Computed values

Calculations on lead bismuth oxybromide (Cmcm) with r2SCAN+rVV10 yield a calculated density of 8.62 g/cm³ and a cohesive energy of 3.95 eV per atom.

With r²SCAN, we obtain for CaLa3Bi3Te (P4/mmm) a calculated density of 6.96 g/cm³, a formation energy with respect to competing phases of 22 meV/atom, a cohesive energy of 4.32 eV per atom and a DOS at the Fermi level of 0.022 per eV per atom.